| Crystal | Symmetry | System | Theory | Remark | Result |
|---|---|---|---|---|---|
| monoclinic GaBr2I | C2/m | under 4 GPa | PET-OMAD-S+D3(BJ) (machine-learned potential) | without LO-TO splitting | ω_max(Γ) 321 cm⁻¹ |
| trigonal MgZn3Se2Te2 | P3m1 | - | SevenNet-0 (machine-learned potential) | - | elastic stiffness constant C44 13.72 GPa; Poisson's ratio (Hill) 0.338; longitudinal sound velocity vl (polycrystalline) 3.760 km s⁻¹; speed of sound (shear waves, polycrystal) 1.858 km s⁻¹; Debye characteristic temperature from elastic data 205.3 K |
| tetragonal VMnGa | I4mm | - | DFT-PBEsol | - | computed electronic band gap 0.00 eV |
| trigonal Zn3Se2Te | P3m1 | - | PET-OMat-S (machine-learned potential) | - | min. optical phonon freq. at Γ (imag. as negative) 39.45 cm⁻¹ |
| cubic TiPtSi | F-43m | +1% biaxial strain parallel to (001), zero out-of-plane strain | PET-MAD-S 1.6 (machine-learned potential) | - | ΔE vs. the undeformed cell 4.019 meV atom⁻¹; average in-plane stress (σxx + σyy)/2 (tensile > 0) 3.808 GPa |
| cubic SnTaF6 | Fm-3m | - | r²SCAN+rVV10 | - | near-Fermi-level density of states (DOS, window half-width ≈ 0.2 eV) 1.533 states/eV per atom |
| monoclinic Li2CaI4 | C2/m | - | DFT-PBEsol | - | volume per atom 35.2 Å³ per atom |
| triclinic Ag2InGaSeTe3 | P1 | under 6 GPa | PET-OMat-S (machine-learned potential) | - | min. optical phonon freq. at Γ (imag. as negative) 16.04 cm⁻¹ |
| trigonal TiCr2CN2 | P3m1 | - | PBEsol+DMFT | - | largest screened d-shell local moment in the paramagnetic phase 0.359 Bohr magnetons; instantaneous d-shell moment (maximum over sites) 1.896 Bohr magnetons; quasiparticle mass enhancement 1/Z 1.300 |
| rhombohedral In3Ga5P2As6 | R3m | sheared by +2.4% between the [1-100] and [0001] axes | r²SCANh | - | computed electronic band gap 0.80 eV |
| half-Heusler CdCuSb | - | - | DFT-PBEsol | - | bulk resistivity at room temperature 12.7 micro-ohm cm |
| GaAl5P5As | Cm | - | HISS | - | computed electronic band gap 2.49 eV |
| tetragonal AuSn2In | I4/mmm | - | r²SCAN+D3(BJ)-ATM | doubtful | avg. Fermi velocity vF 11.70 10⁵ m/s |
| orthorhombic ScIn2N3 | Cmc21 | - | DFT-r2SCAN | - | density 5.784 g/cm^3; mean nearest-neighbour (NN) spacing 2.127 Å; a-axis lattice constant 3.543 Å; lattice parameter b 18.31 Å; unit-cell parameter c 5.605 Å; mean bond length between the In site and its 4 nearest neighbours 2.162 Å |
| tetragonal Al2CTe | I-42d | - | GW (G₀W₀@HSE06) | - | computed minimum direct band gap 1.540 eV |
| tetragonal Sr5LaMg2Ag4 | I4/mmm | - | DFT-r2SCAN | - | elastic stiffness constant C33 35.57 GPa; elastic stiffness constant C44 17.58 GPa; Poisson's ratio (Hill) 0.292; longitudinal sound velocity vl (polycrystalline) 3.191 km s⁻¹; speed of sound (shear waves, polycrystal) 1.730 km s⁻¹; Debye characteristic temperature from elastic data 182.2 K |